Calculated properties

At the PBE+D3(BJ) level, a neutral vacancy on the Al sublattice (next to 4 As) in Al4PAs2Sb in No. 156 (32-atom host supercell) (remark: doubtful: the moment doesn't fit the electron count, so bands are partly filled on this k-mesh) shows a net spin moment of the cell of 0.831 μB and a largest spin moment on one atom of 0.173 μB.